DFT results

formula  method  relative energy (starting structure = 0) [eV]
Al2O3: α-Al2O3 with 1 Hf added, and 1 Al and 2 O removed, in charge state +1, structure cdc73e  Ours   (PBEsol)  0.49
SiO2: α-quartz with 1 C and 3 N added, and 2 O removed, structure e432fb  Ours   (PBEsol)  -0.07
InAs: InAs with 4 As added, in charge state +1, structure 82d69b  Ours   (PBEsol)  1.29
GaN: GaN with 3 F added and 1 Ga removed, in charge state +1, structure e52953  DFT (r2SCAN)  -0.54
Ru: the Ru(0001) surface with 1 C and 3 O added, structure 670a8a  Ours   (PBEsol)  -0.55
MoS2: monolayer MoS2 with 3 Mo removed, structure 095b43  Ours   (PBEsol)  0.32
Si: the Si(001) surface with 1 Cl and 2 Ge added, structure 57fbac  Ours   (PBEsol)  -1.44
HfO2: polar orthorhombic HfO2 with 1 La and 1 Zr added, and 2 Hf and 1 O removed, in charge state −2, structure 7a9805  Ours   (PBEsol)  -0.19
In2O3: In2O3 with 3 O removed, in charge state +2, structure 3c99d5  Ours   (PBEsol)  0.08
C: diamond with 1 B and 1 S added, and 4 C removed, structure 9fc1a3  Ours   (PBEsol)  -0.43
AlN: AlN with 3 N, 1 Sc and 1 Si added, and 2 Al removed, in charge state +1, structure b63bb8  Ours   (PBEsol)  0.71
ZrO2: monoclinic ZrO2 with 2 O, 1 Si and 1 H added, and 1 Zr removed, in charge state −1, structure 802f3d  Ours   (PBEsol)  -0.90
SiC: 4H-SiC with 3 C added and 1 Si removed, structure 4fe30d  Ours   (PBEsol)  -2.61
InP: the InP(110) surface with 2 O and 1 S added, structure e7112e  Ours   (PBEsol)  0.71